Calculated properties

Compound; Space group; Case; Theory; Remark; Result
Ir; -; (0001) film, about 13 Å thick; WC; -; DOS near E_F (about ±0.2 eV) 1.225 states/eV per atom
Al3P2Sb; No. 44; (100) surface plane, 12.1 Å thin film; DFT (r2SCAN); -; ionization potential (IP) 5.64 eV
SnPb3; I-42d; -; hybrid DFT (HSE06); -; calculated VBM–CBM gap 0.00 eV
Pd2La2O5; No. 84; (110) surface plane, 9.4 Å thin film; DFT (PBEsol); -; EA 2.43 eV
ZnCu5Au4; No. 12; (010) surface plane, 3.9 Å thin film; DFT (r2SCAN); -; surface energy per unit area 1.32 J m⁻²
Sr2CN2ClBr; Cm; -; r2SCAN+D4; -; formation enthalpy -1.80 eV per atom
La2Ir2Al2Ga; C2/m; -; WC; -; DOS near E_F (about ±0.4 eV) 0.610 states/eV per atom
ScYAs2O8; No. 119; neutral As-site vacancy (site 1 of 2), 36-atom cell, μ_i = μ_i(pure element); hybrid DFT (HSE06); doubtful: it includes the strain energy of another functional's geometry; formation energy 12.78 eV
TlV2Nb3; No. 65; -; WC; -; DOS near E_F (about ±0.4 eV) 0.987 states/eV per atom
In2Ir3Zr2; No. 166; -; DFT (r2SCAN); -; DOS near E_F (about ±0.4 eV) 0.304 states/eV per atom
PdRhLaSi2; No. 119; (100) surface plane, 8.3 Å thin film; SevenNet-l3i5 (machine-learned potential); -; surface energy per unit area 1.03 J m⁻²
TmTl; -; (110) film, about 11 Å thick, with Zn for the outermost Tl; DFT (PBEsol); -; "mean nearest-neighbor separation 3.098 angstrom; height difference Δz between the highest and lowest atoms 7.724 angstrom; substituent–host NN distance in the slab 3.014 angstrom"